First-principles data

- cubic scandium(III) oxide, F dopant on an O site neighboring a F dopant on an O site (FO–FO), energetically preferred configuration in each charge state: HSE06 (remark: the supercell may bias an open shell's anisotropy; not checked against measurements) thermodynamic transition level ε(0/-1) relative to the valence band maximum at a hydrostatic volumetric strain of -1.5% 5.445 eV, thermodynamic transition level ε(0/-1) relative to the valence band maximum at a hydrostatic volumetric strain of +1.5% 5.363 eV, ε(0/-1) − E_VBM at -2% (001) biaxial strain, lowest-energy orientation 5.426 eV, ε(0/-1) − E_VBM at +2% (001) biaxial strain, lowest-energy orientation 5.259 eV, thermodynamic transition level (0/-1) relative to the valence band maximum, uniaxial stress along [110] giving -1% strain, energetically preferred orientation 5.397 eV, thermodynamic transition level (0/-1) relative to the valence band maximum, uniaxial stress along [110] giving +1% strain, energetically preferred orientation 5.370 eV
- BN (F-43m), S on N's site next to a vacancy of B, in its lowest form at each charge: HSE06 (remark: not checked against measurements) thermodynamic transition level ε(-1/-2) relative to the valence band maximum at a hydrostatic volumetric strain of -1.5% 3.511 eV, thermodynamic transition level ε(-1/-2) relative to the valence band maximum at a hydrostatic volumetric strain of +1.5% 3.305 eV, ε(-1/-2) − E_VBM at -2% (001) biaxial strain, lowest-energy orientation 3.530 eV, ε(-1/-2) − E_VBM at +2% (001) biaxial strain, lowest-energy orientation 3.028 eV, thermodynamic transition level (-1/-2) relative to the valence band maximum, uniaxial stress along [110] giving -1% strain, energetically preferred orientation 3.459 eV, thermodynamic transition level (-1/-2) relative to the valence band maximum, uniaxial stress along [110] giving +1% strain, energetically preferred orientation 3.349 eV
- monoclinic hafnium dioxide, Sc dopant on a Hf site neighboring a Ta dopant on a Hf site (ScHf–TaHf), energetically preferred configuration in each charge state: HSE06 (remark: the supercell may bias an open shell's anisotropy; its two charges lie on unlike sites or axes; not checked against measurements) thermodynamic transition level ε(+1/0) relative to the valence band maximum at a hydrostatic volumetric strain of -1.5% 0.376 eV, thermodynamic transition level ε(+1/0) relative to the valence band maximum at a hydrostatic volumetric strain of +1.5% 0.395 eV, Fermi level above EV at which the stable charge state changes between +1 and 0, with -2% biaxial strain in the (001) plane 0.425 eV, Fermi level above EV at which the stable charge state changes between +1 and 0, with +2% biaxial strain in the (001) plane 0.379 eV, Fermi level above EV at which the stable charge state changes between +1 and 0, at -1% strain under uniaxial stress along [100] 0.392 eV, Fermi level above EV at which the stable charge state changes between +1 and 0, at +1% strain under uniaxial stress along [100] 0.369 eV
- 4H-carborundum, S dopant on a C site neighboring a vanadium dopant on a Si site, energetically preferred configuration in each charge state: HSE06 (remark: not checked against measurements) thermodynamic transition level ε(+2/+1) relative to the valence band maximum at a hydrostatic volumetric strain of -1.5% 1.032 eV, thermodynamic transition level ε(+2/+1) relative to the valence band maximum at a hydrostatic volumetric strain of +1.5% 0.959 eV, Fermi level above EV at which the stable charge state changes between +2 and +1, with -2% biaxial strain in the (001) plane 0.959 eV, Fermi level above EV at which the stable charge state changes between +2 and +1, with +2% biaxial strain in the (001) plane 0.844 eV, thermodynamic transition level (+2/+1) relative to the valence band maximum, uniaxial stress along [100] giving -1% strain, energetically preferred orientation 0.940 eV, thermodynamic transition level (+2/+1) relative to the valence band maximum, uniaxial stress along [100] giving +1% strain, energetically preferred orientation 0.949 eV
- hexagonal La2O3 (P-3m1), F on O's site next to Ge on La's site, in its lowest form at each charge: HSE06 (remark: its two charges lie on unlike sites or axes; not checked against measurements) thermodynamic transition level ε(+2/0) relative to the valence band maximum at a hydrostatic volumetric strain of -1.5% 3.381 eV, thermodynamic transition level ε(+2/0) relative to the valence band maximum at a hydrostatic volumetric strain of +1.5% 3.353 eV, Fermi level above EV at which the stable charge state changes between +2 and 0, with -2% biaxial strain in the (001) plane 3.495 eV, Fermi level above EV at which the stable charge state changes between +2 and 0, with +2% biaxial strain in the (001) plane 3.147 eV, thermodynamic transition level (+2/0) relative to the valence band maximum, uniaxial stress along [100] giving -1% strain, energetically preferred orientation 3.348 eV, thermodynamic transition level (+2/0) relative to the valence band maximum, uniaxial stress along [100] giving +1% strain, energetically preferred orientation 3.347 eV
- zinc monoxide (ZnO), Cu dopant on a Zn site neighboring a S dopant on an O site (CuZn–SO), energetically preferred configuration in each charge state: HSE06 (remark: its two charges lie on unlike sites or axes; not checked against measurements) thermodynamic transition level ε(+2/+1) relative to the valence band maximum at a hydrostatic volumetric strain of -1.5% 0.335 eV, thermodynamic transition level (+2/+1) relative to the valence band maximum, uniaxial stress along [100] giving +1% strain, energetically preferred orientation 0.475 eV
- germanium (Ge), Mo substitutional (MoGe), energetically preferred configuration in each charge state: HSE06 (remark: the spin is unsure) thermodynamic transition level ε(0/-1) relative to the valence band maximum at a hydrostatic volumetric strain of -1.5% 0.713 eV, ε(0/-1) − E_VBM at -2% (001) biaxial strain, lowest-energy orientation 0.575 eV
- sphalerite (zinc(II) sulfide), Ag dopant on a Zn site neighboring a Na dopant on a Zn site (AgZn–NaZn), energetically preferred configuration in each charge state: HSE06 (remark: not checked against measurements) thermodynamic transition level ε(0/-1) relative to the valence band maximum at a hydrostatic volumetric strain of -1.5% 0.828 eV, thermodynamic transition level ε(0/-1) relative to the valence band maximum at a hydrostatic volumetric strain of +1.5% 0.878 eV, ε(0/-1) − E_VBM at -2% (001) biaxial strain, lowest-energy orientation 0.872 eV, ε(0/-1) − E_VBM at +2% (001) biaxial strain, lowest-energy orientation 0.821 eV, thermodynamic transition level (0/-1) relative to the valence band maximum, uniaxial stress along [110] giving -1% strain, energetically preferred orientation 0.843 eV, thermodynamic transition level (0/-1) relative to the valence band maximum, uniaxial stress along [110] giving +1% strain, energetically preferred orientation 0.851 eV
- magnesium monoxide (MgO), Sc dopant on a Mg site neighboring an O-site vacancy (ScMg–VO), energetically preferred configuration in each charge state: HSE06 (remark: the supercell may bias an open shell's anisotropy; not checked against measurements) thermodynamic transition level ε(+1/0) relative to the valence band maximum at a hydrostatic volumetric strain of -1.5% 5.732 eV, thermodynamic transition level ε(+1/0) relative to the valence band maximum at a hydrostatic volumetric strain of +1.5% 5.685 eV, ε(+1/0) − E_VBM at -2% (001) biaxial strain, lowest-energy orientation 5.636 eV, ε(+1/0) − E_VBM at +2% (001) biaxial strain, lowest-energy orientation 5.601 eV, thermodynamic transition level (+1/0) relative to the valence band maximum, uniaxial stress along [110] giving -1% strain, energetically preferred orientation 5.671 eV, thermodynamic transition level (+1/0) relative to the valence band maximum, uniaxial stress along [110] giving +1% strain, energetically preferred orientation 5.643 eV
- gallium mononitride (GaN), Ca dopant on a Ga site neighboring a Ge dopant on a Ga site (CaGa–GeGa), energetically preferred configuration in each charge state: HSE06 (remark: its two charges lie on unlike sites or axes; not checked against measurements) thermodynamic transition level ε(+1/0) relative to the valence band maximum at a hydrostatic volumetric strain of -1.5% 0.181 eV, thermodynamic transition level ε(+1/0) relative to the valence band maximum at a hydrostatic volumetric strain of +1.5% 0.196 eV, Fermi level above EV at which the stable charge state changes between +1 and 0, with -2% biaxial strain in the (001) plane 0.115 eV, Fermi level above EV at which the stable charge state changes between +1 and 0, with +2% biaxial strain in the (001) plane 0.124 eV, thermodynamic transition level (+1/0) relative to the valence band maximum, uniaxial stress along [100] giving -1% strain, energetically preferred orientation 0.144 eV, thermodynamic transition level (+1/0) relative to the valence band maximum, uniaxial stress along [100] giving +1% strain, energetically preferred orientation 0.169 eV
- aluminium nitride (AlN), Ti dopant on an Al site neighboring an Y dopant on an Al site (TiAl–YAl), energetically preferred configuration in each charge state: HSE06 (remark: not checked against measurements) thermodynamic transition level ε(0/-1) relative to the valence band maximum at a hydrostatic volumetric strain of -1.5% 4.890 eV, thermodynamic transition level ε(0/-1) relative to the valence band maximum at a hydrostatic volumetric strain of +1.5% 4.813 eV, Fermi level above EV at which the stable charge state changes between 0 and -1, with -2% biaxial strain in the (001) plane 5.220 eV, Fermi level above EV at which the stable charge state changes between 0 and -1, with +2% biaxial strain in the (001) plane 4.500 eV, thermodynamic transition level (0/-1) relative to the valence band maximum, uniaxial stress along [100] giving -1% strain, energetically preferred orientation 4.925 eV, thermodynamic transition level (0/-1) relative to the valence band maximum, uniaxial stress along [100] giving +1% strain, energetically preferred orientation 4.793 eV
- alpha-aluminium oxide (R-3c, no. 167), Hf dopant on an Al site neighboring a La dopant on an Al site (HfAl–LaAl), energetically preferred configuration in each charge state: HSE06 (remark: the supercell may bias an open shell's anisotropy; its two charges lie on unlike sites or axes; not checked against measurements) thermodynamic transition level ε(0/-1) relative to the valence band maximum at a hydrostatic volumetric strain of -1.5% 7.464 eV, thermodynamic transition level ε(0/-1) relative to the valence band maximum at a hydrostatic volumetric strain of +1.5% 7.305 eV, Fermi level above EV at which the stable charge state changes between 0 and -1, with -2% biaxial strain in the (001) plane 7.189 eV, Fermi level above EV at which the stable charge state changes between 0 and -1, with +2% biaxial strain in the (001) plane 7.324 eV, thermodynamic transition level (0/-1) relative to the valence band maximum, uniaxial stress along [100] giving -1% strain, energetically preferred orientation 7.328 eV, thermodynamic transition level (0/-1) relative to the valence band maximum, uniaxial stress along [100] giving +1% strain, energetically preferred orientation 7.328 eV
- beta-trisilicon tetranitride, C dopant on a Si site neighboring a Mg dopant on a Si site (CSi–MgSi), energetically preferred configuration in each charge state: HSE06 (remark: the supercell may bias an open shell's anisotropy; not checked against measurements) thermodynamic transition level ε(-1/-2) relative to the valence band maximum at a hydrostatic volumetric strain of -1.5% 2.215 eV, thermodynamic transition level ε(-1/-2) relative to the valence band maximum at a hydrostatic volumetric strain of +1.5% 2.196 eV, Fermi level above EV at which the stable charge state changes between -1 and -2, with -2% biaxial strain in the (001) plane 2.093 eV, Fermi level above EV at which the stable charge state changes between -1 and -2, with +2% biaxial strain in the (001) plane 2.299 eV, thermodynamic transition level (-1/-2) relative to the valence band maximum, uniaxial stress along [100] giving -1% strain, energetically preferred orientation 2.193 eV, thermodynamic transition level (-1/-2) relative to the valence band maximum, uniaxial stress along [100] giving +1% strain, energetically preferred orientation 2.230 eV
- alpha-quartz silicon(IV) oxide, S dopant on an O site neighboring a S dopant on an O site (SO–SO), energetically preferred configuration in each charge state: HSE06 (remark: the supercell may bias an open shell's anisotropy; its two charges lie on unlike sites or axes; not checked against measurements) thermodynamic transition level ε(+1/0) relative to the valence band maximum at a hydrostatic volumetric strain of -1.5% 2.233 eV, thermodynamic transition level ε(+1/0) relative to the valence band maximum at a hydrostatic volumetric strain of +1.5% 2.160 eV, Fermi level above EV at which the stable charge state changes between +1 and 0, with -2% biaxial strain in the (001) plane 2.265 eV, Fermi level above EV at which the stable charge state changes between +1 and 0, with +2% biaxial strain in the (001) plane 2.089 eV, thermodynamic transition level (+1/0) relative to the valence band maximum, uniaxial stress along [100] giving -1% strain, energetically preferred orientation 2.187 eV, thermodynamic transition level (+1/0) relative to the valence band maximum, uniaxial stress along [100] giving +1% strain, energetically preferred orientation 2.150 eV
- wurtzite BeO (P63mc), F on O's site next to a vacancy of Be, in its lowest form at each charge: HSE06 (remark: the spin is unsure; not checked against measurements) thermodynamic transition level ε(+1/0) relative to the valence band maximum at a hydrostatic volumetric strain of -1.5% 1.168 eV, thermodynamic transition level ε(+1/0) relative to the valence band maximum at a hydrostatic volumetric strain of +1.5% 1.165 eV, Fermi level above EV at which the stable charge state changes between +1 and 0, with -2% biaxial strain in the (001) plane 1.099 eV, Fermi level above EV at which the stable charge state changes between +1 and 0, with +2% biaxial strain in the (001) plane 1.097 eV, thermodynamic transition level (+1/0) relative to the valence band maximum, uniaxial stress along [100] giving -1% strain, energetically preferred orientation 1.167 eV, thermodynamic transition level (+1/0) relative to the valence band maximum, uniaxial stress along [100] giving +1% strain, energetically preferred orientation 1.146 eV
- bixbyite In2O3 (Ia-3), Al on In's site next to Mo on In's site, in its lowest form at each charge: HSE06 (remark: the supercell may bias an open shell's anisotropy; its two charges lie on unlike sites or axes; not checked against measurements) thermodynamic transition level ε(+3/+2) relative to the valence band maximum at a hydrostatic volumetric strain of -1.5% 1.593 eV, thermodynamic transition level ε(+3/+2) relative to the valence band maximum at a hydrostatic volumetric strain of +1.5% 1.678 eV, ε(+3/+2) − E_VBM at -2% (001) biaxial strain, lowest-energy orientation 1.534 eV, ε(+3/+2) − E_VBM at +2% (001) biaxial strain, lowest-energy orientation 1.633 eV, thermodynamic transition level (+3/+2) relative to the valence band maximum, uniaxial stress along [110] giving -1% strain, energetically preferred orientation 1.616 eV, thermodynamic transition level (+3/+2) relative to the valence band maximum, uniaxial stress along [110] giving +1% strain, energetically preferred orientation 1.641 eV